Computed values

Task: estimate the DFT (r2SCAN) result for O6 Sb2 Zn3 (P2$_1$/c).
Answer: CBM effective mass 2.26 m0

Q: What does BEEF-vdW give for Na2 S1 Se3 Sn1 Zn1 (Cm)?
A: The CBM effective mass is 0.18 m0.

Task: estimate the TASK result for Ba4 S1 Se1 Te2 (Pmm2) (remark: doubtful).
Answer: CBM effective mass 0.42 m0

Task: estimate the HSEsol+SOC result for Bi1 H1 O6 Se2 (Cc).
Answer: CBM effective mass 1.64 m0